At the r2SCAN meta-GGA level, cubic Li3 O12 Pa4 Rb1 (space group Im3̄, #204) shows an atomic volume of 13.9 Å³ per atom.
At the r2SCAN meta-GGA level, Ca8Rh2Ir (space group Cm) shows an atomic volume of 29.0 Å³ per atom.